First-principles data

PBEsol gives a single bismuth adatom supported on monolayer SnS$_{2}$ in the 1T phase (no reaction with the surface) (remark: the same calculation in r2SCAN+rVV10 missed its lab check; the intact adatom is only metastable) an E$_{bind}$ vs. free atom (> 0 if bound) of 1.40 eV.
r2SCAN+rVV10 gives a single Pd adatom on bare Ge(100), with buckled dimers (p(2×2)) (including any reaction with the surface) (remark: this method missed its lab check; an atom lies within the surface; it reacts with the surface, and a lower structure may well be missing) an E$_{bind}$ vs. free atom (> 0 if bound) of 4.48 eV.
r2SCAN+rVV10 predicts that a single Ti adatom on bare CoSi2(111), ending in a Si-Co-Si trilayer (unreacted with the surface) (remark: this method missed its lab check) has an E$_{bind}$ vs. free atom (> 0 if bound) of 6.48 eV.
r2SCAN+rVV10 predicts that a single niobium atom on the (111) face of silver (no reaction with the surface) (remark: this method missed its lab check) has an E$_{bind}$ vs. free atom (> 0 if bound) of 2.56 eV.